Simulation summary

When ordered Cd0.5Zn0.5Sn0.5Ge0.5O2 [Pm] (shear strain of +4.5% between the [010] and [001] directions) is calculated with DFT (PBEsol) (remark: doubtful), the static relative permittivity is 23. We ran DFT (PBEsol) on CdMgSTe [Pmm2] (remark: doubtful) and found that its static relative permittivity is 9. When FrCs2I3Cl6 [C2/m] is calculated with DFT (PBEsol), the static relative permittivity is 9. When CaZnOTe [P63mc] is calculated with DFT (PBEsol), the static relative permittivity is 13.